Simulation summary

underdense amorphous InGaZnO$_4$ of density 5.24 g/cm³, Ga atom (neighbours O at 1.83, 1.84 and 1.85 Å; H at 1.52 Å; nearest metal Ga at 2.97 Å; 1.52 Å from the defect) at an O vacancy holding one H (charge -1; as H on metal; the missing O was bonded to 1 In, 2 Ga and 1 Zn; nearest metals Zn at 1.6 Å, In at 2.0 Å, Ga at 2.3 Å, In at 3.2 Å and Ga at 3.4 Å) by HSE06 on r²SCAN geometries (remark: such values missed their lab check; a learned potential made the glass; it may ionize in a larger cell; metals trap two of the electrons, and in HSE06 such forms are almost never as stable as charge +1) → gallium-71 quadrupolar coupling C_Q -22.1 MHz, quadrupole asymmetry parameter η 0.56